Computed values

Task: estimate the r2SCAN+rVV10 result for a top Hf atom (originally bonded to already come out onto the surface, 6.3 Å from its site, and has 6 F) carrying 4 NMe2 (the surface has 4 F fewer) on fluorinated monoclinic HfO2(-111), with 18.3 F per nm² (in a rebuilt form of the surface, 1.31 nm² cell) (remark: a state may be metastable; includes a rearrangement of the surface; the surface has many rebuilt forms, and lower ones may exist; the surface is metastable, as it has a lower form).
Answer: Bader charge of the Hf atom 2.43 e, total ligand charge from Bader analysis -2.18 e, Δz(Hf), outward positive 0.20 Å, shortest Hf–surface bond length 2.36 Å and remaining back-bond count of the Hf atom to the surface 1

Task: estimate the r2SCAN+rVV10 result for a top Hf atom (originally bonded to 4 O and 3 Cl) carrying 1 Br (the surface has 1 Cl fewer) on chlorinated (-111) facet of m-HfO2 carrying 9.2 Cl per square nanometre (1.31 nm² slab cell) (remark: includes the strain of a crowded layer).
Answer: Bader charge of the Hf atom 2.46 e, Δz(Hf), outward positive 2.61 Å, shortest Hf–surface bond length 2.06 Å and remaining back-bond count of the Hf atom to the surface 4

Q: What does r2SCAN+rVV10 give for a top Hf atom (originally bonded to 6 F) carrying 3 H (the surface has 3 F fewer) on HfF4 in amorphous form (1.39 nm² slab cell) (remark: includes a rearrangement of the surface; one site of one small amorphous model)?
A: The Bader charge of the Hf atom is 2.61 e, the total ligand charge from Bader analysis is -1.51 e, the Δz(Hf), outward positive is -0.49 Å, the shortest Hf–surface bond length is 2.09 Å and the remaining back-bond count of the Hf atom to the surface is 3.

Task: estimate the r2SCAN+rVV10 result for a top Hf atom (originally bonded to 6 F) carrying 1 NH3 on HfF4(100) (1.52 nm² slab cell).
Answer: Bader charge of the Hf atom 2.90 e, total ligand charge from Bader analysis 0.14 e, Δz(Hf), outward positive 0.04 Å, shortest Hf–surface bond length 2.06 Å and remaining back-bond count of the Hf atom to the surface 5